Compound; Symmetry; Case; Theory; Result; observed
Rh3Te2; Cmcm; -; PBEsol; density of states N(E) averaged over approximately E_F ± 0.2 eV 0.641 states/eV per atom; -
rhombohedral In3Al2P4As; R3m; (11-20) surface plane, 8.1 Å thin film; PBEsol+D3(BJ); IP 5.3 eV; -
monoclinic YScN2; C2/m; (010) surface plane, 8.3 Å thin film; PBEsol; E_vac − E_CBM 2.7 eV; -
monoclinic HfTi; C2/m; -; PET-OMat-S (machine-learned potential); E_f 0.0 eV per atom; -
CdO; F-43m; -; SevenNet-0 (machine-learned potential); bulk elastic modulus 88 GPa; CdO (Fm-3m): bulk modulus 140 GPa
monoclinic Ta3NbP4; C2; -; HSEsol; calculated band gap 0.0 eV; -
monoclinic AlAsN2O; Cc; (010) surface plane, 11.6 Å thin film; HSE06@PBE; E_vac − E_CBM 3.7 eV; -
tetragonal CSi9; I-4m2; P-on-Si substitution (P_Si) (site 1 of 5), on 1 of 45 sublattice sites; r²SCAN; substitution energy 0.1 eV; -